Computed values

At the r²SCAN ΔSCF on r²SCAN+rVV10 geometries level, a surface Zr atom (bonded to 6 O, and to Cl of the adsorbate; 1.5 Å below the adsorbate-free surface's top heavy atom) beside reacted SOCl2 (split into OS (on O and Zr), HCl (with H from the slab, on Zr) and Cl (on Zr)) on hydroxylated monoclinic ZrO₂(1̄11) surface (4.5 bridging OH/nm²) (coverage 0.75 per nm²) (remark: its lab check passed, but had no case like this; its calibration, in a metal, may not carry over; other products may be lower; less sure for a transition metal in a compound) shows a core-level Zr 3d5/2 binding energy (from the vacuum level of the adsorbate-free surface, calibrated to one measured line) of 186.26 eV.